DFT results

When a (110) slab of B3 ZnO (9.8 Å thick film) is calculated with PBEsol+D3(BJ) (remark: doubtful: it includes the strain energy of another functional's geometry), the surface energy is 1.26 J/m².